crystal; functional; d(ad–Ni), shortest, most stable site [angstrom]; adatom height at the lowest-energy site, relative to the outermost atom of the clean surface [angstrom]; Bader charge at the most stable site [e]; magnitude of the Hirshfeld atomic spin population N↑ − N↓ of the adatom at the minimum-energy site [Bohr magnetons]; energy in the hcp hollow less that in the fcc hollow [eV]
copper adatom on nickel (111); RPBE; 2.41; 1.90; 0.07; 0.04; 0.017